First-principles data

[SevenNet-0 (machine-learned potential)] AgGaSbCl (R3m), (11-20) surface, 6.5 Å film: surface energy σ = 0.2 J m⁻²
[DFT-PBEsol] theta-Al2Cu (I4/mcm, No. 140), (101)-oriented surface, slab thickness = 7.5 Å: E_vac − EF = 4.5 eV
[DFT (LDA)] cubic copper (Fm-3m, No. 225): electronic DOS in a window of about ±0.2 eV centered on the Fermi energy = 0.308 states/eV per atom, Fermi velocity averaged over the Fermi surface = 10.80 10⁵ m/s
[r2SCAN+D3(BJ)] monoclinic Bi3SbTe6 (Cm, No. 8), two-dimensional (2D) nanosheet, 2L: cleaving energy = 0.3 J m⁻²
[DFT-PBE] orthorhombic V3SnO8 (Immm, No. 71): average nearest-neighbor distance around Sn (CN = 6) = 2.073 Å
[r2SCAN+D3(BJ)] monoclinic BiSbSeTe2 (P2/m, No. 10): electron effective mass m* = 0.10 m0
[PBE+D3(BJ)] triclinic ordered Ge0.5Sn0.25Si0.25O2 (P1, No. 1): E_form = -1.8 eV per atom
[PBE0@PBE] diamond cubic Si (Fd-3m), (111) surface, 15.7 Å film, hydrogen-capped: computed band gap = 2.1 eV; vs experimental value: bulk Si (diamond structure, Fd-3m): band gap 1.1 eV (0 K)